| compound | symmetry | system | method | remark | result |
|---|---|---|---|---|---|
| ZrSnS2Se2 | - | two-dimensional structure, -1% biaxial strain in its plane | DFT-PBEsol | - | density of states within about 0.2 eV of the Fermi level 0.160 states/eV per atom; energy relative to the unstrained cell 2.006 meV/atom; mean in-plane stress, positive in tension -0.786 N/m |
| triclinic C11H24Cl6Al2Te2 | P-1, triclinic | - | PBEsol+D3(BJ) | - | calculated smallest direct gap 4.215 eV |
| rhombohedral Sc2C3N6 | R-3c, rhombohedral | at 5 GPa | DFT-HSE06 | - | lattice constant a 5.799 Å; lattice constant c 28.88 Å; density 2.487 g/cm³; mean distance to the nearest neighbour 1.385 Å; shortest distance from N to its first shell of neighbours 1.214 Å; longest distance from N to its first shell of neighbours 1.214 Å |
| MgSc4Ag2Zn | R-3m | - | PET-OMat-S (machine-learned potential) | without LO-TO splitting | highest zone-center phonon 263 cm⁻¹ |